First-principles data

## YZnPO(10-11) slab (R-3m, rhombohedral), terminated by Zn over P and O
DFT-r2SCAN results
surface energy per unit area: 1.13 J m-2

## rhodium dioxide(101) slab (P42/mnm, tetragonal), terminated by O over Rh
DFT-r2SCAN results
surface energy per unit area: 1.74 J m-2

## NbRh(001) slab (Pmma, orthorhombic), terminated by Rh over 2 Nb
DFT-r2SCAN results
surface energy per unit area: 2.41 J m-2

## divanadium carbide(100) slab (Pnma, orthorhombic), terminated by V over C
DFT-r2SCAN results
surface energy per unit area: 3.66 J m-2

## pentahydroborite (CaB2O(OH)6·2H2O), (100) surface plane, terminated by H over O
r2SCAN+rVV10 results
surface energy per unit area: 0.56 J m-2

## Sc2ZrO(0001) slab (P63/mmc, hexagonal), terminated by half a layer of O over Sc
DFT-r2SCAN results
surface energy per unit area: 1.47 J m-2

## laurite (ruthenium disulphide), (100) surface plane, terminated by S over Ru
DFT-r2SCAN results
surface energy per unit area: 1.26 J m-2

## Pr3Ag4Sn4(100) slab (Immm, orthorhombic), terminated by Pr3Ag4Sn4 over Pr3Ag4Sn4
DFT-r2SCAN results
surface energy per unit area: 1.19 J m-2

## Ba6BiSe4(130) slab (Cmcm, orthorhombic), terminated by half a layer of BaBi over Ba
r2SCAN+rVV10 results
surface energy per unit area: 0.45 J m-2

## aluminum oxide chloride(010) slab (Pca21, orthorhombic), terminated by Cl over Al
r2SCAN+rVV10 results
surface energy per unit area: 0.09 J m-2

## BiAsS3(100) slab (Pnma, orthorhombic), terminated by S over As (out of AsS), S, S (out of AsS) and 2 Bi
r2SCAN+rVV10 results
surface energy per unit area: 0.37 J m-2

## TiAsSe(010) slab (Immm, orthorhombic), terminated by half a layer of As over TiSe
DFT-r2SCAN results
surface energy per unit area: 0.59 J m-2

## K2Sn(NH2)6(11-20) slab (R-3, rhombohedral), terminated by H over H, H, N, H, H, 2 N and H
DFT-r2SCAN results
surface energy per unit area: 0.13 J m-2

## calcium diazenide(101) slab (I4/mmm, tetragonal), terminated by half a layer of N over half a layer of N and Ca
DFT-r2SCAN results
surface energy per unit area: 0.89 J m-2

## PtZn2Al6(001) slab (Immm, orthorhombic), terminated by ZnAl2 over PtAl2
DFT-r2SCAN results
surface energy per unit area: 1.24 J m-2

## A15 Zr3Au(110) slab, terminated by half a layer of Au over Zr
DFT-r2SCAN results
surface energy per unit area: 1.98 J m-2

## Sc5TiN6(131) slab (C2/m, monoclinic), terminated by Sc5TiN6 over Sc5TiN6
DFT-r2SCAN results
surface energy per unit area: 1.38 J m-2

## Ti6In2O(110) slab (C2/m, monoclinic), terminated by TiIn over 2 Ti
DFT-r2SCAN results
surface energy per unit area: 1.70 J m-2

## Cu5Cr2O10(010) slab (P-1, triclinic), terminated by O (out of CuO) over O (out of CrO), Cr (out of CrO), O, Cu (out of CuO) and O
DFT-r2SCAN results
surface energy per unit area: 0.46 J m-2

## TiPd2(001) slab (I4/mmm, tetragonal), terminated by Pd over Ti
DFT-r2SCAN results
surface energy per unit area: 1.80 J m-2

## Sr2Ir (Fm-3m), (331) surface, ending in Sr over Ir
DFT-r2SCAN results
surface energy per unit area: 0.61 J m-2

## lanthanum(III) molybdate(001) slab (P-421m, tetragonal), terminated by O over Mo
DFT-r2SCAN results
surface energy per unit area: 0.50 J m-2

## Ba3Bi2O6 (I4/mmm), (100) surface, ending in Ba3Bi2O6 over Ba3Bi2O6
DFT-r2SCAN results
surface energy per unit area: 0.34 J m-2

## CuC4ONH7Cl(010) slab (C2/m, monoclinic), terminated by 2 H over Cl
r2SCAN+rVV10 results
surface energy per unit area: 0.12 J m-2